formula & space group & observed & theory & formation energy from the elements [eV per atom] \\
\hline
cubic magnesium tantalum nitride MgTa$_2$N$_4$ & Fd$\bar{3}$m & - & B3LYP & -1.20 \\
Br2O3 & P-1 & - & r2SCAN+rVV10 & 0.28 \\
orthorhombic ruthenium silver phosphide Ru$_2$AgP$_3$ & Pnma & - & r2SCAN+rVV10 & -0.31 \\
triclinic aluminum tantalum oxide Al$_2$TaO$_5$ & P1 & - & DFT-r2SCAN & -3.10 \\
Pd5Te4 & P-3m1 & - & r2SCAN+rVV10 & -0.27 \\
trigonal sodium lithium strontium sulfide NaLi$_3$Sr$_2$S$_4$ & P3m1 & - & r2SCAN+rVV10 & -1.83 \\
rhombohedral iron molybdenum oxide Fe$_2$MoO$_6$ & R3m & - & r2SCAN+U & -1.69 \\
tetragonal titanium vanadium hydride Ti$_2$V$_3$H & I$\bar{4}$m2 & - & DFT-r2SCAN & -0.09 \\
fluorite-type PtGa2 & Fm-3m & - & DFT-PBEsol & -0.58 \\
SrC2 & R-3m & SrC2 (I4/mmm): formation enthalpy -18 kcal/mol, or -0.26 eV/atom (298 K) & DFT-r2SCAN & 0.00 \\
monoclinic CrNi$_2$Ga$_2$ intermetallic & P2/m & - & DFT-r2SCAN & -0.28 \\
tetragonal chromium carbide Cr$_6$C & P4/mmm & - & DFT-r2SCAN & 0.09 \\
Li2Mn9GeO12 & P3m1 & - & r2SCAN+U & -1.95 \\
tetragonal lanthanum cobalt rhodium germanide La$_4$Co$_3$RhGe$_4$ & P$\bar{4}$2m & - & DFT-r2SCAN & -0.68 \\
orthorhombic chromium silicide CrSi$_3$ & Fmmm & - & DFT-r2SCAN & 0.06 \\
monoclinic Sn$_2$GeO$_4$ & P2$_1$/c & - & r2SCAN+rVV10 & -1.60 \\